Computed values

wurtzite-type Zn$_{0.67}$Mg$_{0.33}$O containing Al at 4.17% of cation sites and charge-balancing cation vacancies at 2.08% of cation sites, stress-free, single Zn$_{29}$Mg$_{16}$Al$_2$O$_{48}$ special quasirandom structure, collective polarization reversal through the hexagonal-BN-like intermediate by PBEsol (remark: the same calculation in r2SCAN+rVV10 missed its lab check; real films switch at far lower fields) => E$_c$,int from the path's maximum slope, forward direction 11.4 MV/cm, intrinsic E$_c$ from the steepest slope of the path (backward) 10.1 MV/cm
polar Pca2₁ HfO$_2$ with cation-site fractions of 6.25% Al and 6.25% V, no applied stress, Hf$_{28}$Al$_2$V$_2$O$_{64}$ quasirandom supercell (one configuration), homogeneous reversal via polar-spacer layer interchange by LDA (remark: the same calculation in r2SCAN+rVV10 missed its lab check; real films switch at far lower fields) => E$_c$,int from the path's maximum slope, forward direction 10.7 MV/cm, intrinsic E$_c$ from the steepest slope of the path (backward) 12.3 MV/cm